DFT results

MACE-MPA-0 (machine-learned potential) gives rhombohedral BaRhPd2Ga4 in R-3m, No. 166 a shear modulus (Hill average) of 28.27 GPa, a Young's modulus (Hill average) of 74.00 GPa, an elastic constant C11 of 125.1 GPa, an elastic constant C12 of 61.76 GPa, an elastic constant C13 of 40.53 GPa and an elastic constant C33 of 74.29 GPa.